DFT results

According to evGW0 from r2SCAN, beta-Zn2P2O7 has a least direct gap by evGW0 of 8.17 eV.
At the evGW0 from r2SCAN level, SrGa4O7 (C2/c) shows a least direct gap by evGW0 of 5.56 eV.
At the evGW0 from r2SCAN level, Cs2Li3InO4 (Ibam, No. 72) shows a least direct gap by evGW0 of 5.62 eV.
According to evGW0 from r2SCAN, CoRhO3 (R-3) has a least direct gap by evGW0 of 1.78 eV.
According to evGW0 from r2SCAN, Li2BaO2 (Pnma, No. 62) has a least direct gap by evGW0 of 5.85 eV.